First-principles data

Q: What does r2SCAN+rVV10 give for Ba2O(O2) [C2/m]?
A: The bulk modulus is 72 GPa.

Task: estimate the DFT-r2SCAN result for the ZrFe4Si2 (121) surface [#58].
Answer: specific surface energy 2.17 J/m^2